Simulation summary

formula & symmetry & system & method & result \\
\hline
Cs2HgF4 & I4/mmm & (001)-plane biaxial strain: -1.5% & WC & energy difference ΔE with respect to the unstrained lattice 1.500 meV per atom; mean in-plane stress σ_∥ (positive = tensile) -0.715 GPa \\
rhombohedral CsGeCl3 & R3m & +1.5% biaxial strain in the (0001) plane & PBE & energy difference ΔE with respect to the unstrained lattice 0.498 meV per atom; mean in-plane stress σ_∥ (positive = tensile) 0.211 GPa \\
PbSnO2 & P4mm & +1.5% uniaxial deformation along [110] & rev-vdW-DF2 & energy difference ΔE with respect to the unstrained lattice 1.668 meV per atom; σ (uniaxial, tension positive) 1.996 GPa \\
Ge5Si9 & R3m & (10-10)-plane biaxial strain: +3% & Tersoff (force field) & energy difference ΔE with respect to the unstrained lattice 20.74 meV per atom; mean in-plane stress σ_∥ (positive = tensile) 5.083 GPa \\
TiRuO4 & P-42_1m & +1% [001] uniaxial strain, lateral dimensions fixed & SevenNet-0 (machine-learned potential) & energy difference ΔE with respect to the unstrained lattice 1.156 meV per atom; σ (uniaxial, tension positive) 3.337 GPa \\
Pb3Ge3WO12 & R3 & (0001)-plane biaxial strain: +1% & PET-OMat-S (machine-learned potential) & energy difference ΔE with respect to the unstrained lattice 0.542 meV per atom; mean in-plane stress σ_∥ (positive = tensile) 0.431 GPa \\
TaW2 & Fmmm & -1% uniaxial deformation along [100] & EAM (force field) & energy difference ΔE with respect to the unstrained lattice 1.484 meV per atom; σ (uniaxial, tension positive) -2.888 GPa \\
ordered InP0.5As0.5 & Pm & (001) plane strained biaxially by +1%, remaining dimensions unchanged & PBEsol & energy difference ΔE with respect to the unstrained lattice 2.287 meV per atom; mean in-plane stress σ_∥ (positive = tensile) 1.373 GPa \\
PdAuBi8 & C222 & -1.5% uniaxial deformation along [010] & PET-OMat-S (machine-learned potential) & energy difference ΔE with respect to the unstrained lattice 1.057 meV per atom; σ (uniaxial, tension positive) -0.852 GPa \\
TlSbO2 & P4mm & (001) plane strained biaxially by -2.25%, remaining dimensions unchanged & PBEsol+D3(BJ) & energy difference ΔE with respect to the unstrained lattice 12.37 meV per atom; mean in-plane stress σ_∥ (positive = tensile) -5.381 GPa \\
ScAlO3 & Cm & -2.4% uniaxial deformation along [100] & SevenNet-l3i5 (machine-learned potential) & energy difference ΔE with respect to the unstrained lattice 2.779 meV per atom; σ (uniaxial, tension positive) -3.295 GPa \\
Al3InN4 & I4/mmm & +2.4% uniaxial strain along [001], other dimensions held & SevenNet-l3i5 (machine-learned potential) & energy difference ΔE with respect to the unstrained lattice 5.919 meV per atom; σ (uniaxial, tension positive) 7.692 GPa \\
ordered Ta0.5Nb0.5N & Imm2 & +2% uniaxial deformation along [001] & AM05 & energy difference ΔE with respect to the unstrained lattice 6.984 meV per atom; σ (uniaxial, tension positive) 10.74 GPa \\
Cu4InGa3O8 & P-3m1 & (0001)-plane biaxial strain: +1.5% & SevenNet-l3i5 (machine-learned potential) & energy difference ΔE with respect to the unstrained lattice 3.690 meV per atom; mean in-plane stress σ_∥ (positive = tensile) 3.198 GPa \\
ordered Sn0.0625Ge0.0625Si0.875 & P-42m & -1.5% uniaxial deformation along [100] & PET-MAD-S 1.6 (machine-learned potential) & energy difference ΔE with respect to the unstrained lattice 1.348 meV per atom; σ (uniaxial, tension positive) -1.386 GPa \\
ordered WS1.5Se0.5 & - & atomically thin sheet, +4% uniaxial strain along the shortest lattice vector & vdW-DF-cx & energy difference ΔE with respect to the unstrained lattice 18.25 meV per atom; uniaxial membrane stress (negative in compression) 4.817 N/m \\
BaPbZr2O6 & Pmm2 & (001)-plane biaxial strain: +2% & PBE & energy difference ΔE with respect to the unstrained lattice 8.778 meV per atom; mean in-plane stress σ_∥ (positive = tensile) 4.828 GPa \\
cubic perovskite BaZrO3 & - & (111)-plane biaxial strain: -2% & optB88-vdW & energy difference ΔE with respect to the unstrained lattice 11.94 meV per atom; mean in-plane stress σ_∥ (positive = tensile) -6.439 GPa \\
M'-type GdTaO4 & - & (100)-plane biaxial strain: +4.5% & SevenNet-l3i5 (machine-learned potential) & energy difference ΔE with respect to the unstrained lattice 30.76 meV per atom; mean in-plane stress σ_∥ (positive = tensile) 7.104 GPa \\
HgCdSeTe & Pmm2 & (010)-plane biaxial strain: -4.5% & PBEsol+D3(BJ) & energy difference ΔE with respect to the unstrained lattice 25.47 meV per atom; mean in-plane stress σ_∥ (positive = tensile) -2.896 GPa \\
TaMoC2 & P4/mmm & +2% uniaxial deformation along [110] & PET-MAD-S 1.6 (machine-learned potential) & energy difference ΔE with respect to the unstrained lattice 6.923 meV per atom; σ (uniaxial, tension positive) 10.15 GPa \\
ordered MgS0.5Se0.5 & P-4m2 & -0.5% uniaxial deformation along [110] & PBEsol & energy difference ΔE with respect to the unstrained lattice 0.050 meV per atom; σ (uniaxial, tension positive) -0.127 GPa \\
zinc-blende InAs & - & (110)-plane biaxial strain: +3% & r2SCAN+D4 & energy difference ΔE with respect to the unstrained lattice 17.33 meV per atom; mean in-plane stress σ_∥ (positive = tensile) 3.227 GPa \\
Ge2Si & Imma & [001], [100] shear strain component = +0.75% & GFN1-xTB (tight binding) & energy difference ΔE with respect to the unstrained lattice 0.188 meV per atom; shear stress 0.345 GPa \\